Simulation summary

Al7BN8 (space group Cm), Sb on Al's site, an ordered alloy, on the 4b site with 4 N neighbours at a mean 1.90 Å by HSE06 → distance from the Sb atom to its nearest neighbour, N (charge +2) 1.95 Å, displacement of the Sb atom from the lattice site (charge +2) 0.05 Å, distance from the Sb atom to its nearest neighbour, N (charge +1) 2.00 Å, displacement of the Sb atom from the lattice site (charge +1) 0.20 Å, distance from the Sb atom to its nearest neighbour, N (charge 0) 2.05 Å, displacement of the Sb atom from the lattice site (charge 0) 0.33 Å
GaAl7N8 (space group Cm), Sb on Al's site, an ordered alloy, on the 4b site with 4 N neighbours at a mean 1.89 Å by DD-RSH-CAM → distance from the Sb atom to its nearest neighbour, N (charge +2) 1.96 Å, displacement of the Sb atom from the lattice site (charge +2) 0.01 Å, distance from the Sb atom to its nearest neighbour, N (charge +1) 2.03 Å, displacement of the Sb atom from the lattice site (charge +1) 0.16 Å, distance from the Sb atom to its nearest neighbour, N (charge 0) 2.05 Å, displacement of the Sb atom from the lattice site (charge 0) 0.07 Å